Calculated properties

Cu (111), bare, SiH2I2 adsorbed, 0.88 nm² supercell
functional: optB88-vdW//r2SCAN+rVV10
remark: not checked against measurements; the adsorbed molecule has a nearly broken bond
adsorption energy of the intact molecule, negative when bound: -1.96 eV

amorphous Si₃N₄ with surface densities of 4.3 NH₂ and 4.3 NH per nm², MoCl5 adsorbed on a full inhibitor layer of 2,2,6,6-tetramethyl-3,5-heptanedione (enol) (bound by Hthd + NH2* → C11H19O2* + NH3; 1.7 per nm²), less one molecule per cell,, 1.16 nm² supercell
functional: r2SCAN+rVV10
remark: not checked against measurements; one patch of a glass that a learned potential made; the adsorbed precursor is ionized, so this holds only at about one per cell; the reference layer relaxed to a lower form; the slab has a lower form
adsorption energy of the intact molecule, negative when bound: -1.14 eV

non-crystalline Al₂O₃ with 7.2 surface OH groups per square nanometer, H2 adsorbed on a full inhibitor layer of ethanol (bound by EtOH + OH* → C2H5O* + H2O; 5.4 per nm²), 1.11 nm² supercell
functional: HSE06-D3(BJ)//r2SCAN+rVV10
remark: r2SCAN+rVV10 missed its lab check on layers' densities and losses; one patch of a glass that a learned potential made; the reference surface relaxed to a lower form; the slab has a lower form
adsorption energy of the intact molecule, negative when bound: -0.08 eV

non-crystalline SiO₂ with 4.1 surface OH groups per square nanometer, H2 adsorbed on a full inhibitor layer of (dimethylamino)trimethylsilane (bound by SiMe3(NMe2) + H* → SiC3H9* + C2H7N; 2.8 per nm²), 1.45 nm² supercell
functional: ωB97M-V//r2SCAN+rVV10
remark: r2SCAN+rVV10 missed its lab check on layers' densities and losses; one patch of a glass that a learned potential made; the slab has a lower form
adsorption energy of the intact molecule, negative when bound: -0.04 eV

bare Ru(0001), (dimethylamino)dimethyl(3,3,3-trifluoropropyl)silane adsorbed, 1.01 nm² cell
functional: rev-vdW-DF2//r2SCAN+rVV10
remark: this method missed its lab check on desorption
adsorption energy of the intact molecule, negative when bound: -1.23 eV

non-crystalline HfO₂ with 6.7 surface OH groups per square nanometer, tricarbonyl(trimethylenemethane)ruthenium adsorbed on a full inhibitor layer of trimethoxy(propyl)silane (bound by Si(nPr)(OMe)3 + H* → SiC5H13O2* + CH4O; 2.5 per nm²), 1.19 nm² supercell
functional: r2SCAN+rVV10
remark: not checked against measurements; one patch of a glass that a learned potential made
adsorption energy of the intact molecule, negative when bound: -0.54 eV

W (110), bare, trimethylamine adsorbed, 1.13 nm² supercell
functional: optB88-vdW//r2SCAN+rVV10
remark: not checked against measurements
adsorption energy of the intact molecule, negative when bound: -1.27 eV

bare Mo(110), bis(acetylacetonato)dioxomolybdenum adsorbed on a full inhibitor layer of (dimethylamino)trimethylsilane (bound by SiMe3(NMe2) → SiC5H14N* + ½ H2; 2.0 per nm²), less one molecule per cell,, 1.54 nm² cell
functional: optB88-vdW//r2SCAN+rVV10
remark: not checked against measurements; its electronic state is in doubt
adsorption energy of the intact molecule, negative when bound: -5.21 eV

amorphous WO₃ surface bearing 4.1 OH groups per square nanometer, a model of the native oxide on W metal, H2O adsorbed on a full inhibitor layer of acetic acid (bound by AcOH + OH* → C2H3O2* + H2O; 3.4 per nm²), 1.46 nm² supercell
functional: r2SCAN+rVV10
remark: this method missed its lab check on layers' densities and losses; one patch of a glass that a learned potential made
adsorption energy of the intact molecule, negative when bound: -0.92 eV

clean TiN(100) surface, MoO2Cl2 adsorbed on a full inhibitor layer of ethanol (bound by EtOH → C2H5O* + ½ H2; 6.7 per nm²), less one molecule per cell,, 1.78 nm² supercell
functional: rev-vdW-DF2//r2SCAN+rVV10
remark: not checked against measurements
adsorption energy of the intact molecule, negative when bound: -3.37 eV